First-principles data

Crystal, Case, Method, Remark, Result
amorphous InGaZnO4 (cooled at 270 K/ps), "Zn atom (bonded to 4 O at 1.93 to 2.10 Å), defect-free, quenched sample 4", HSE06 on r²SCAN geometries, such values missed their lab check; a learned potential made the glass, quadrupole coupling C_Q of ⁶⁷Zn 26.2 MHz
SiH2(NHtBu)2 adsorbed on α-cristobalite SiO2(101) with 4.9 single silanols per nm², "coverage 0.61 per nm², intact", r²SCAN+rVV10, this method missed its lab check, adsorption energy (negative if bound) -1.14 eV